Calculated properties

Crystal; Case; Theory; Calculated electronic gap of the thin slab model with its surface states prior to the reaction step [eV]; Energy of the slab's highest occupied state with respect to vacuum prior to reaction [eV]; Energy of the slab's lowest unoccupied state relative to the vacuum level before reaction [eV]; Calculated transition-state bandgap of the thin slab with surface states included [eV]; Calculated E_gap (thin slab, incl. surface states, after reaction, any gas product removed) [eV]; Highest occupied orbital energy E_HOMO of the reacted slab (vacuum level at zero, any gaseous product desorbed) [eV]
low-cristobalite SiO2(101) carrying 4.9 single (Q³) SiOH groups per 100 Å²; reaction O-H* + SiHMe3 → O-SiMe3* + H2 (first ligand exchange), cell area 1.63 nm²; HSE06-D3(BJ)//r2SCAN+rVV10; 7.75; -9.19; -1.44; 6.57; 6.86; -8.06